DFT results

Task: estimate the r²SCAN result for the (001) surface of Mn3Co4Al (I4/mmm).
Answer: surface energy 2.22 J/m²

Q: What does r²SCAN give for K2Mo3O10 (C2/c)?
A: The bulk modulus is 25 GPa.

Task: estimate the r²SCAN result for Al1 Mn1 Pt1 (P6₃/mmc).
Answer: volume 14.9 Å³ per atom

Q: What does r²SCAN give for dicobalt germanide (Co₂Ge) (Pnma)?
A: The density is 9.30 g/cm³, the energy above competing phases is 81 meV/atom, the cohesive energy is 4.43 eV/atom and the states at Fermi level is 0.58 per eV per atom.
In experiments on Co2Ge (hexagonal, P63/mmc), the density is 8.91 g/cm³.

Q: What does r2SCAN+rVV10 give for Bi1 Lu1 Te3 (R3m)?
A: The density is 7.57 g/cm³, the energy above competing phases is 23 meV/atom and the cohesive energy is 3.82 eV/atom.

Q: What does r²SCAN give for Ba2BiTaO6 (C2/m)?
A: The shear modulus is 46 GPa and the Young's modulus is 125 GPa.

Task: estimate the HSE06+D3 result for orthorhombic-I hafnium dioxide (Pbca).
Answer: highest vibration at Γ, without the longitudinal shift, in HSE06 806 cm⁻¹, scattering efficiency of the strongest Raman line above 50 cm⁻¹ in HSE06 79.8 10⁻⁹ per cm and steradian, share of the strongest Raman line in the spectrum's area, in HSE06 22 %, scattering efficiency of all the Raman lines above 50 cm⁻¹, longitudinal ones aside, in HSE06 364.8 10⁻⁹ per cm and steradian and frequency of the strongest Raman line in HSE06 381 cm⁻¹
Experimentally, HfO2 (monoclinic, P21/c) has a highest zone-centre phonon of 774 cm⁻¹ (highest Raman-active mode, Raman spectroscopy).

Q: What does strained cells' stresses (r2SCAN+U) give for huanzalaite (magnesium tungsten oxide)?
A: The longitudinal modulus, as AMSET was given it is 244 GPa.

Task: estimate the r2SCAN with the gap of HSE06, with independent particles result for Ba1 Bi1 La1 O6 Sr1 (P-1).
Answer: film's extinction coefficient k at 633 nm 0.00 and film's refractive index n at 633 nm 2.06

Q: What does perturbation theory (r2SCAN) give for Ge1 O4 Sn1 (Cmmm)?
A: The electronic permittivity, as AMSET was given it is 4.1.

Task: estimate the r²SCAN result for Lu2 O7 Zr2 (C2/m).
Answer: density 6.17 g/cm³, energy above competing phases 133 meV/atom and cohesive energy 7.31 eV/atom

Q: What does r²SCAN give for K2 O2 Pt1 (Immm)?
A: The lattice thermal conductivity along a at 300 K by the Boltzmann equation in r2SCAN is 31.68 W/(m K), the lattice thermal conductivity along b at 300 K by the Boltzmann equation in r2SCAN is 4.35 W/(m K), the lattice thermal conductivity along c at 300 K by the Boltzmann equation in r2SCAN is 3.86 W/(m K), the free path beyond which half of the heat is carried at 300 K by the Boltzmann equation in r2SCAN is 38.0 nm, the mean lattice thermal conductivity with one isotope of each element at 300 K by the Boltzmann equation in r2SCAN is 13.40 W/(m K) and the share of the heat-carrying phonons' scattering that is by four-phonon collisions at 300 K by the Boltzmann equation in r2SCAN is 12.9 %.